{"formula": "Ni2Pt3Ru5", "sg": "P2/m", "xc": "LDA", "mean distance between the ruthenium site and the 12 closest atoms [Å]": 2.649}
{"formula": "Pd3Co3Fe2", "sg": "R-3m", "case": "constrained to the Fe2Co3Ni3 lattice", "xc": "GGA-PBEsol", "magnetic moment [Bohr magnetons per atom]": 1.41}
{"formula": "HfSnS4", "sg": "P-3m1", "case": "+2.4% biaxial strain in the (0001) plane, other dimensions held", "xc": "PBE0", "theoretical energy band gap [eV]": 2.46}
{"formula": "InScN2", "sg": "P4/mmm", "case": "+3.6% [110] uniaxial strain, lateral dimensions fixed", "xc": "PET-OMat-S (machine-learned potential)", "remark": "without LO-TO splitting", "ω_max(Γ) [cm⁻¹]": 497}